Calculated properties

When substitutional Nb at the Ta site 1.2 Å below the Si-terminated TaSi₂(10-12) surface is calculated with rev-vdW-DF2, the height of the niobium atom over the uppermost atoms of the pristine surface is -1.20 Å, the deviation of the niobium atom from the regular lattice position is 0.02 Å, the nearest-neighbor Nb–Si distance is 2.57 Å, the nearest-neighbor Nb–Ta distance is 3.20 Å, the Bader charge of the niobium atom is 0.80 e and the maximum relaxation distance of any host atom is 0.02 Å.